Simulation summary

| Crystal | Symmetry | Method | Remark | Result |
|---|---|---|---|---|
| C3H6K2N10O4 | P-1 | DFT-HSE06 | - | calculated lowest direct bandgap 4.10 eV; calculated fundamental gap including spin–orbit effects 4.08 eV |
| La6Pt13Ga4 | Im-3m, #229 | DFT-r2SCAN | metallic, and in good metals electrons carry most of the heat | Pugh ratio (K/G) 3.38; speed of sound (longitudinal) 3.84 km/s; speed of sound (transverse waves) 1.77 km/s; average sound velocity 1.99 km/s; Debye temperature T_D 218 K; lower limit of lattice thermal conductivity 0.56 W m⁻¹ K⁻¹ |
| Ba4SnBi | I4_1/amd, #141 | DFT-r2SCAN | - | density of electronic states at ε_F 0.32 per eV per atom |
| PbCu2(SeO3)3 | P-1, #2 | r2SCAN shifted to the HSE06 gap | - | refractive index at 589 nm nearly normal to the ac plane 1.96; refractive index for 589 nm light polarised at an angle of 31° to the a-axis 2.04; RI at 589 nm (15° from the c axis) 2.08 |
| C18H8F6N2 | P21/c | r2SCAN+rVV10 | - | DOS effective mass m_d* of the conduction band 7.4 m0; electron effective density of states (Nc) at 300 K 5.1e+20 cm⁻³; gap to the next-higher conduction band 0.00 eV; effective mass of a hole (m*_h) 1.7 m0; valence-band density-of-states effective mass 5.2 m0; N_V (300 K) 3e+20 cm⁻³ |
| Sr5Al5Si | P-6m2, #187 | DFT-r2SCAN | - | nearest-neighbour Al–Al distance 2.69 Å; Sr–Al nearest-neighbor distance 3.29 Å; Sr–Si nearest-neighbor distance 3.32 Å |
| GaCr4S8 | F-43m, #216 | DFT-r2SCAN | - | V_zz(Ga) 0.00 ×10²¹ V/m²; V_zz(Cr) -0.30 ×10²¹ V/m²; quadrupole asymmetry parameter for chromium 0.00; Cr NQCC (absolute value) 1.09 MHz; highest zero-field quadrupole resonance frequency of the Cr nuclei 0.544 MHz |
| V3Cr3B8 | Pmm2, #25 | DFT-r2SCAN | metallic, and in good metals electrons carry most of the heat | Pugh ratio (K/G) 1.14; speed of sound (longitudinal) 10.2 km/s; speed of sound (transverse waves) 6.49 km/s; average sound velocity 7.14 km/s; Debye temperature T_D 1054 K; lower limit of lattice thermal conductivity 3.2 W m⁻¹ K⁻¹ |
| Mn8Si | Fmm2 | DFT-r2SCAN | - | magnetic moment 0.59 μB per atom |
| SrNi4GeP2 | P4/mmm, #123 | DFT-r2SCAN | - | C_abs/V of a small sphere in water (400–700 nm) 30 μm²/μm³; C_abs/V of a small sphere in water (700–1350 nm) 6.2 μm²/μm³ |
| Cs2NaCdAs2 | Ibam, #72 | DFT-HSE06 | - | calculated E_g 0.00 eV |
| ZrNiIn2 | Cmcm, #63 | DFT-r2SCAN | - | Zr 4d orbital occupancy per atom 3.1; band center ε_4d − E_F of occupied Zr states -2.12 eV; Ni 3d orbital occupancy per atom 8.9; band center ε_3d − E_F of occupied Ni states -2.16 eV; In 5s orbital occupancy per atom 1.0; band center ε_5s − E_F of occupied In states -6.63 eV |
| Mg5VO6 | C2/m | r2SCAN+U | - | ∂E_g/∂p 39.8 meV/GPa; calculated volumetric deformation potential of the energy gap -6.76 eV; calculated a_V (lowest direct gap) -6.93 eV; d(log moment)/d(log volume) 0.05; bulk modulus B 170 GPa |
| Sr12Ag6Al | Im-3, #204 | DFT-r2SCAN | - | bulk modulus B 20 GPa |
| double perovskite Ba2DySbO6 | - | DFT-r2SCAN | - | Sb–O nearest-neighbor distance 1.99 Å; Dy–O nearest-neighbor distance 2.23 Å; Ba–O nearest-neighbor distance 2.98 Å |
| VW3Cr2B4 | Amm2, #38 | DFT-r2SCAN | - | density of electronic states at ε_F 0.44 per eV per atom |
| NbCoAl2 | P4/mmm | DFT-r2SCAN | - | real part of the dielectric function at 633 nm 2.9; imaginary part of the dielectric constant at a wavelength of 633 nm 17 |
| FeAs2O6 | C2/m, #12 | r2SCAN+U | - | mean-field ordering temperature 16 K; T_CW -19 K; magnon bandwidth 2.2 meV; maximum spin wave speed c_max 1.9 km/s |
| Mn2NbV3O12 | P1, #1 | r2SCAN+U | - | mean Bader atomic volume of manganese 10.1 Å3; mean Bader atomic volume of niobium 9.5 Å3; mean Bader atomic volume of vanadium 6.6 Å3; mean Bader atomic volume of oxygen 13.3 Å3 |
| BiSe2 | C2/m, #12 | r2SCAN+rVV10 | - | average Bader charge of Bi 1.10 e; average Bader charge of Se -0.55 e |
| La3Sb2S | Immm | r2SCAN+rVV10 | - | unscreened plasma frequency 3.29 eV; root-mean-square Fermi velocity 6.17 ×10⁵ m/s; ρ_0 × λ 28.5 ×10⁻¹⁶ Ω m²; smallest intraband plasma frequency 3.19 eV; ω_p,max 3.47 eV; electrical resistivity times electron mean free path (ρ·λ) for transport along the best axis 26.6 ×10⁻¹⁶ Ω m² |
| HfTiPt2 | Amm2, #38 | DFT-r2SCAN | - | C11 307 GPa; C12 172 GPa; C13 157 GPa; C22 206 GPa; C23 126 GPa; C33 317 GPa |
| Ba5Co4MnO14 | P2_1, #4 | r2SCAN+U | - | average Bader charge of Ba 1.61 e; average Bader charge of Co 1.57 e; average Bader charge of Mn 1.96 e; average Bader charge of O -1.16 e |
| AgScCr2O7 | C2, #5 | r2SCAN+U | - | Ag 4d contribution to N(E_F) in states per eV per Ag atom 0.046; Sc 3d contribution to N(E_F) in states per eV per Sc atom 0.014; Cr 3d contribution to N(E_F) in states per eV per Cr atom 0.095; O 2p contribution to N(E_F) in states per eV per O atom 0.030 |
| Mg6Ag2Zn | P-3m1, #164 | DFT-r2SCAN | - | imaginary part of the dielectric constant due to interband transitions at 3 eV 5.7; imaginary part of the dielectric constant due to interband transitions at 5 eV 1.1 |
| Na2CuAlF7 | Imma | DFT-HSE06 | - | calculated E_g 4.40 eV |
| VO(AsO4) | P2_1/c, #14 | DFT-r2SCAN | - | O 2p orbital occupancy per atom 4.8; occupied O 2p band center relative to the valence band maximum -2.33 eV |
| KCuCoSe3 | P2_1/m, #11 | DFT-r2SCAN | - | Cu NQCC (absolute value) 17.8 MHz; highest zero-field quadrupole resonance frequency of the Cu nuclei 9.85 MHz; V_zz(Co) 1.28 ×10²¹ V/m²; quadrupole asymmetry parameter for cobalt 0.12; Co NQCC (absolute value) 13.0 MHz; highest zero-field quadrupole resonance frequency of the Co nuclei 2.79 MHz |
| KAgBeBr4 | P2_1/m, #11 | r2SCAN+rVV10 | - | formation energy -1.18 eV atom⁻¹ |
| Ta3B4 | Immm, #71 | DFT-r2SCAN | - | density of electronic states at ε_F 0.24 per eV per atom |
| C22H24Cd2N10O12S2 | P-1, #2 | r2SCAN+rVV10 | - | energy above the convex hull 447 meV atom⁻¹; energy of cohesion 4.57 eV atom⁻¹; ρ 2.00 g/cm³ |
| Sc3Ir5B2 | P4/mbm, #127 | DFT-r2SCAN | - | real part of the dielectric function at 633 nm 3.5; imaginary part of the dielectric constant at a wavelength of 633 nm 26 |